Computed values

According to HSE06 (partly with r²SCAN force constants) + T-matrix and Boltzmann transport, a chromium atom occupying a germanium lattice site in zinc-blende Ge₀.₅Si₀.₅ (ordered host lattice, charge-neutral defect, N↑ − N↓ = 2) (remark: the same calculation in r2SCAN missed its lab check; leaves out scattering by the defect's spin or reorientation; from a small supercell, whose images affect the defect strongly; the real, disordered material conducts heat much less well) has a lattice thermal conductivity at 300 K (1e17 defects/cm³) of 132 W/(m K), a lattice thermal conductivity at 300 K (1e18 defects/cm³) of 128 W/(m K), a lattice thermal conductivity at 300 K (1e19 defects/cm³) of 104 W/(m K), a lattice thermal conductivity at 300 K (1e20 defects/cm³) of 53.4 W/(m K) and a lattice thermal conductivity at 300 K (1e21 defects/cm³) of 19.5 W/(m K).
According to HSE06 ΔSCF on r²SCAN+rVV10 geometries, a surface O atom (bonded to 2 Al, and to C of the adsorbate; 0.1 Å above the adsorbate-free surface's top heavy atom) beside intact adsorbed hexafluorobutadiene on bare α-Al2O3(0001) (coverage 0.73 per nm²) (remark: its lab check passed, but had no case like this) has a core-level O 1s binding energy (from the vacuum level of the adsorbate-free surface, calibrated to one measured line) of 537.89 eV and a core-level O 1s binding-energy shift (relative to the substrate's own line) of 2.65 eV.
At the LAK on r²SCAN geometries level, an H atom (neighbours Ga at 1.64 Å (which has 4 O), Zn at 1.76 Å (4 O); nearest O at 2.50 and 2.52 Å) at interstitial H (charge -1; as H on metal; nearest metals Ga at 1.6 Å, Zn at 1.8 Å, Ga at 3.0 Å, Ga at 3.3 Å and Zn at 3.4 Å) in non-crystalline In–Ga–Zn oxide with [In]:[Ga]:[Zn] = 1:3:2 (remark: such values missed their lab check, which had only other elements; a learned potential made the glass; usually not the lowest form at this charge) shows a quadrupole coupling C_Q of ²H of 0.084 MHz and a field-gradient asymmetry η of 0.17.
At the PBE0-D3(BJ)//ωB97X-D3(BJ) level, the electron-induced heterolytic cleavage SiH(OH)₂ → Si(OH)₂⁺ + H⁻ in the gas phase (remark: not checked against measurements) shows a thermochemical threshold energy at 0 K of 10.15 eV.
According to PBEsol on r²SCAN geometries, Mo-for-Ta substitution in amorphous TaN (avg. over sites) (remark: not checked against measurements; a learned potential made the glass; other atoms move most in some hops; some hops don't start from their lowest state; the electronic state varies in some hops; sites were chosen for an easy hop of the host's atom) has a barrier to hop into a neighbouring Ta vacancy of 1.19 eV.
At the HSE06 (partly with r²SCAN force constants) + T-matrix level, Mg on B's site in BN (F-43m) (charge +1, 2 unpaired electrons) (remark: not checked against measurements; the defect's scattering is probably a little low; a weak resonance can come from the cell's size; leaves out scattering by the defect's spin or reorientation; rough, as its spin state depends on the k-points) shows a resonant phonon-scattering frequency of 8.1 THz.
According to r2SCAN meta-GGA, the O vacancy in TaC(001)/m-HfO₂(001)/TaC(001) (distance to the outermost electrode plane 2.1 Å, interface 2, neighbours: 2 Hf, 1 Ta, sheet density 7.5×10¹³ cm⁻²) (remark: one site in one model; includes another atom's leaving its site) has a number of Bader electrons that the electrode gains from the defect of 1.31 and a shortest distance across the vacancy, Hf-Ta of 3.41 Å.
According to r²SCAN with semicore states, a Ga atom (bonded to 4 O at 1.80 to 1.92 Å) in amorphous InGaZnO₄ quenched at 3 K/ps (defect-free, melt-quenched sample 1) (remark: such values missed their lab check; a learned potential made the glass) has a quadrupole coupling C_Q of ⁷¹Ga of 21.3 MHz.
At the PBE0-D3(BJ)//ωB97X-D3(BJ) level, the gas-phase dissociative electron attachment e⁻ + iPr-amd → CH3CHNC(CH3)NCH(CH3)2 + CH3⁻ (parent molecule: the neutral radical of the N,N'-diisopropylacetamidinato ligand) (remark: not checked against measurements) shows a thermochemical threshold energy at 0 K of 1.25 eV.
According to rev-vdW-DF2//r²SCAN+rVV10, hydroxylated rutile SnO2(110), with 4.7 terminal OH and 4.7 bridging OH per nm², after adsorbing 1.6 HCl per nm² (1.29 nm² cell) (remark: sensitive to the slab's thickness) has a shift of the vacuum level from the unmodified surface (against the potential deep in the slab) of 0.12 eV.
According to ωB97M-V/SMD//B3LYP-D4, the second intermediate in the aqueous cleavage of the Si-O bond of Si(OH)3-OTi(OH)3 (a cluster model of a silicate of Ti) by HF with H3O⁺ (3 further explicit waters, etchant at 1 mol/L, its parts already together, associative path; at this point: adduct) has a Si-O Wiberg bond order (bond to the leaving group) of 0.69, an intrinsic atomic orbital charge on the central Si of 1.93 e, an intrinsic atomic orbital charge on the leaving O of -0.85 e and a Si-F Wiberg bond order (new bond) of 0.51.
According to ωB97X-D3(BJ), gaseous Mo(NtBu)Br⁺ (triplet, cation of: bromo(tert-butylimido)molybdenum) has a zero-point energy of 3.486 eV.
At the PBEsol on HSE06 geometries level, a sulfur atom occupying an oxygen lattice site in monoclinic hafnium oxide (q = -1, S = 1/2, 3-fold coordinated O site with a mean Hf–O distance of 2.08 Å, approximate C1 symmetry) shows a net spin on all the Hf atoms of 0.65 electrons, a net spin on all the O atoms of 0.34 electrons and a net spin on all the S atoms of 0.01 electrons.
According to RPBE-D3//r²SCAN+rVV10, α-cristobalite SiO₂(101) (4.9 single silanols per nm²) with adsorbed SbCl₃ (associative (non-dissociative) adsorption at 0.61 nm⁻²) (remark: the same calculation in r2SCAN+rVV10 missed its lab check) has an adsorption energy (negative if bound) of -0.51 eV.
According to ωB97M-V/SMD//B3LYP-D4, the second transition state in the aqueous cleavage of the Si-Cl bond of Si(OSiH3)3-Cl (a cluster model of SiO2 with leftover Cl) by HF2⁻ (3 further explicit waters, etchant at 1 mol/L, associative path; at this point: Si-Cl breaks) has a Si-Cl Wiberg bond order (bond to the leaving group) of 0.30, an intrinsic atomic orbital charge on the central Si of 1.88 e and an intrinsic atomic orbital charge on the leaving Cl of -0.73 e.
At the r2SCAN meta-GGA level, a vacancy of N in wurtzite GaN (P63mc) (net spin 0 μB at charge +1 and 1 μB at charge 0) (remark: one charge would lose its carrier to a band; such barriers missed their lab check, and real ones can be far lower) shows a classical capture barrier from the configuration-coordinate curves (electron capture at charge +1) of 0.21 eV and a classical capture barrier from the configuration-coordinate curves (hole capture at charge 0) of 1.12 eV.